DFT results

[GGA-PBE] osbornite (TiN), (110) surface, 4.5 Å thick film: surface energy per unit area = 2.79 J m-2
[DFT-LDA] C38-type MnAlGe, (001) surface, 5.8 Å thick film (remark: doubtful: it includes the strain energy of another functional's geometry): surface energy per unit area = 1.58 J m-2
[GGA-PBE] PtSb2 (P-3m1), (11-20) surface, 5.9 Å thick film (remark: doubtful: it includes the strain energy of another functional's geometry): surface energy per unit area = 0.80 J m-2
[SevenNet-l3i5 (machine-learned potential)] KGdOSe (R3m), (11-20) surface, 7.7 Å thick film: surface energy per unit area = 0.31 J m-2
[GGA-PBEsol] NbP (P-6m2), (11-20) surface, 8.2 Å thick film: surface energy per unit area = 2.62 J m-2
[GGA-PBEsol] GaAl2P3 (Imm2), (100) surface, 7.7 Å film: surface energy per unit area = 0.95 J m-2
[PET-OMAD-S (machine-learned potential)] CsAlBr4 (Pnma), (001) surface, 15.4 Å thick film: surface energy per unit area = 0.03 J m-2
[MACE-MPA-0 (machine-learned potential)] PbSnS2 (R-3m), (10-10) surface, 7.3 Å thick film: surface energy per unit area = 0.23 J m-2